Calculated properties

When CaCdCu4O6 (Pmm2, orthorhombic) is calculated with optB88-vdW, the V/N is 12.2 Å³/atom.